Simulation summary

Within r²SCAN, Sb substituting for Ge in Sc2GeTe (P63/mmc) (1 in 8) is found to have an electronic DOS in a window of about ±0.4 eV centered on the Fermi energy of 0.261 states/eV per atom.

intermetallic CrPd9Ag2 (P4/mmm) was studied in r²SCAN (remark: not the ground state), where its electronic DOS in a window of about ±0.4 eV centered on the Fermi energy equals 1.016 states/eV per atom, its spin polarisation near the Fermi level equals 26.16 % and its maximum local spin moment equals 3.260 μB.

A neutral vacant Au site (next to 2 Ag and 10 Au) in intermetallic Au7Ag2 (P-31m) (27-atom cell) was studied in PBEsol (remark: doubtful), where its electronic DOS in a window of about ±0.4 eV centered on the Fermi energy equals 0.334 states/eV per atom.

A neutral vacant C site (site 1 of 4) in hafnium titanium carbide HfTi5C3 (C2/m) (36-atom cell) was studied in PBEsol, where its electronic DOS in a window of about ±0.4 eV centered on the Fermi energy equals 0.738 states/eV per atom.

A Rh substitutional in fcc Au (1 in 27) was studied in MN15-L (remark: doubtful), where its electronic DOS in a window of about ±0.4 eV centered on the Fermi energy equals 0.255 states/eV per atom.

Within rVV10, Pu-site W in plutonium osmium boride PuOsB2 (Pnma) (1 in 8) is found to have an electronic DOS in a window of about ±0.4 eV centered on the Fermi energy of 1.142 states/eV per atom, a spin polarisation near the Fermi level of 69.98 %, a net spin magnetic moment per cell of 29.78 μB and a maximum local spin moment of 4.055 μB.

Within PBEsol, a neutral vacant Au site in intermetallic Ba2CaAu (P4/mmm) (32-atom cell) is found to have an electronic DOS in a window of about ±0.4 eV centered on the Fermi energy of 1.072 states/eV per atom.

Within SOGGA11, In substituting for Au (site 2 of 2) in Sr5Au2Ag (Fmmm) (1 in 8) is found to have an electronic DOS in a window of about ±0.4 eV centered on the Fermi energy of 0.777 states/eV per atom.

Sc-site Ta in intermetallic MgScRhIn3 (Pmma) (1 in 4) was studied in r2SCAN+SOC, where its electronic DOS in a window of about ±0.4 eV centered on the Fermi energy equals 0.403 states/eV per atom.

Within MVS, a neutral vacant F site (next to 1 In and 1 Ni) in silver indium nickel fluoride Ag2InNiF8 (P2/m) (24-atom cell) is found to have an electronic DOS in a window of about ±0.4 eV centered on the Fermi energy of 0.449 states/eV per atom, a spin polarisation near the Fermi level of -21.12 %, a net spin magnetic moment per cell of 4.018 μB and a maximum local spin moment of 1.801 μB.

Within HSE06, intermetallic BaCa3Al8 (P3m1) is found to have an electronic DOS in a window of about ±0.4 eV centered on the Fermi energy of 0.404 states/eV per atom.

Within PBEsol, NbMoAlC (P63mc) is found to have an electronic DOS in a window of about ±0.4 eV centered on the Fermi energy of 0.453 states/eV per atom.

intermetallic NbW4Mo (Amm2) was studied in PBEsol, where its electronic DOS in a window of about ±0.4 eV centered on the Fermi energy equals 0.438 states/eV per atom.

Within r2SCAN+rVV10, neutral antisite Al on the Ni sublattice (site 1 of 2) in intermetallic Ni2CuAl3 (P21/m) (24-atom cell) is found to have an electronic DOS in a window of about ±0.4 eV centered on the Fermi energy of 0.237 states/eV per atom.

Pd-site In (site 1 of 3) in calcium palladium zinc germanide Ca2Pd4ZnGe3 (P-4m2) (1 in 16) was studied in HSE06, where its electronic DOS in a window of about ±0.4 eV centered on the Fermi energy equals 0.376 states/eV per atom.

Within LDA (VWN), Zn substituting for Ni (site 1 of 2) in Pt5Ni3 (P4/mmm) (16.7% Zn) is found to have an electronic DOS in a window of about ±0.4 eV centered on the Fermi energy of 1.399 states/eV per atom, a spin polarisation near the Fermi level of -17.64 % and a maximum local spin moment of 0.586 μB.

Within PBEsol, a neutral vacant Rh site in Al2 Ga1 Ni1 Rh2 Ti3 (Amm2) (27-atom cell) is found to have an electronic DOS in a window of about ±0.4 eV centered on the Fermi energy of 0.701 states/eV per atom.

Within PBEsol, the strontium silver zinc silicide SrAgZnSi2 (I-4m2) is found to have an electronic DOS in a window of about ±0.4 eV centered on the Fermi energy of 0.228 states/eV per atom.

Within PBEsol, Pd-site Zn in intermetallic Pd2AuCu3 (P4/mmm) (1 in 8) is found to have an electronic DOS in a window of about ±0.4 eV centered on the Fermi energy of 0.311 states/eV per atom.

Neutral antisite Mg on the Ag sublattice (8-fold site) in intermetallic Mg3Ag4Al (R-3m) (32-atom cell) was studied in PBEsol, where its electronic DOS in a window of about ±0.4 eV centered on the Fermi energy equals 0.255 states/eV per atom.

Ga substituting for Sn in Zr5ZnSn3 (P63/mcm) (1 in 12) was studied in r²SCAN, where its electronic DOS in a window of about ±0.4 eV centered on the Fermi energy equals 0.704 states/eV per atom.

Within r2SCAN+SOC, intermetallic SrMg2Zn2 (I4/mmm) is found to have an electronic DOS in a window of about ±0.4 eV centered on the Fermi energy of 0.564 states/eV per atom.

Within PBEsol, La substituting for U in U2PtC2 (I4/mmm) (1 in 10) is found to have an electronic DOS in a window of about ±0.4 eV centered on the Fermi energy of 1.713 states/eV per atom, a spin polarisation near the Fermi level of 49.26 %, a net spin magnetic moment per cell of 9.33 μB and a maximum local spin moment of 0.876 μB.

Within HISS, Ti2Sn2SSe7 (Cm) is found to have an electronic DOS in a window of about ±0.4 eV centered on the Fermi energy of 0.124 states/eV per atom.